{"formula": "Ti3NbIr", "sg": "P-1, #2", "xc": "r²SCAN", "Ir quadrupolar coupling magnitude [MHz]": 248, "Ir NQR frequency ν_NQR (highest line) [MHz]": 126}
{"formula": "Ba2Sr5Zn", "sg": "Pbam, #55", "xc": "r²SCAN", "Zn quadrupolar coupling magnitude [MHz]": 3.91, "Zn NQR frequency ν_NQR (highest line) [MHz]": 1.10}